| Formula | Method | Reaction enthalpy at 298 K [eV] |
|---|---|---|
| reaction Pt(MeCp)(CH3)3(g) + 26 O3(g) → Pt(s) + 9 CO2(g) + 26 O2(g) + 8 H2O(g) | CCSD(T) with measured sublimation enthalpies | -99.08 |